[r2SCAN+rVV10] calcite-type iron borate [R3̄c]: total magnetic moment per atom = 0.00 μ_B/atom
[DFT (r2SCAN)] sodium niobate [Pnma]: total magnetic moment per atom = 0.00 μ_B/atom
[r2SCAN+rVV10] Ni₈Ge [I4/mmm]: total magnetic moment per atom = 0.45 μ_B/atom
[hybrid DFT (HSE06)] CsCuO2 [Cmcm]: total magnetic moment per atom = 0.00 μ_B/atom
[DFT (r2SCAN)] Ni7InAs2 [I4/mmm]: total magnetic moment per atom = 0.00 μ_B/atom
[DFT (r2SCAN)] Nd₂MgNi₂ [P4/mbm] (remark: 4f moments left out): total magnetic moment per atom = 0.00 μ_B/atom
[DFT (r2SCAN)] CuAu-ordered InGaSb2 [P-4m2]: total magnetic moment per atom = 0.00 μ_B/atom
[r2SCAN+D4] Sc₂TeI₂ [R3̄m]: total magnetic moment per atom = 0.00 μ_B/atom
[r2SCAN+rVV10] MgZnPN₃ [Cc]: total magnetic moment per atom = 0.00 μ_B/atom
[DFT (r2SCAN)] NdIr₃B₂ [P6/mmm] (remark: 4f moments left out): total magnetic moment per atom = 0.00 μ_B/atom
[r2SCAN+rVV10] MnCo [Pm-3m]: total magnetic moment per atom = 2.02 μ_B/atom
[DFT (r2SCAN)] Fe9Co7 [Pm-3m]: total magnetic moment per atom = 2.41 μ_B/atom
[DFT (r2SCAN)] InNb2S4 [Imm2]: total magnetic moment per atom = 0.00 μ_B/atom
[DFT (r2SCAN)] Sc₅Ag₃ [P4/mmm] (remark: the magnetic order is undecided): total magnetic moment per atom = 0.00 μ_B/atom
[r2SCAN+rVV10] ZnInGaTe₄ [I4̄]: total magnetic moment per atom = 0.00 μ_B/atom
[DFT (r2SCAN)] Cu₂ZnGeSe₂S₂ [C2]: total magnetic moment per atom = 0.00 μ_B/atom
[vdW-DF-cx] LaGeBi [Cmcm]: total magnetic moment per atom = 0.00 μ_B/atom
[DFT (r2SCAN)] Li₂Pt₃Ge [R3̄m]: total magnetic moment per atom = 0.00 μ_B/atom
[DFT (r2SCAN)] Pt₃SnBi₂ [Cmcm]: total magnetic moment per atom = 0.00 μ_B/atom
[hybrid DFT (HSE06)] YPtSb [F-43m]: total magnetic moment per atom = 0.00 μ_B/atom
[DFT (r2SCAN)] MnRhAl₂ [I4/mmm]: total magnetic moment per atom = 0.00 μ_B/atom
[DFT (r2SCAN)] ZrCuCd2 [I4/mmm]: total magnetic moment per atom = 0.00 μ_B/atom
[DFT (r2SCAN)] CsCl-type CoGa: total magnetic moment per atom = 0.00 μ_B/atom
[DFT-PBEsol] NiAs-type titanium monosulfide: total magnetic moment per atom = 0.00 μ_B/atom
[DFT (r2SCAN)] Sr₄In₂N [I4₁/amd]: total magnetic moment per atom = 0.00 μ_B/atom
[r2SCAN+rVV10] HgGa₄As₄S [I4̄]: total magnetic moment per atom = 0.00 μ_B/atom
[DFT (r2SCAN)] ThCo2Ni3 [Cmmm]: total magnetic moment per atom = 0.57 μ_B/atom
[r2SCAN+rVV10] Hf₄N [Cmce]: total magnetic moment per atom = 0.00 μ_B/atom
[DFT (r2SCAN)] CsCl-type IrAl: total magnetic moment per atom = 0.00 μ_B/atom
[DFT (r2SCAN)] double perovskite Ca₂MnReO₆ [P2₁/c]: total magnetic moment per atom = 0.00 μ_B/atom
[DFT (r2SCAN)] YTaGe [P4/nmm]: total magnetic moment per atom = 0.22 μ_B/atom
[r2SCAN+U+rVV10] O1-nickel dioxide: total magnetic moment per atom = 0.00 μ_B/atom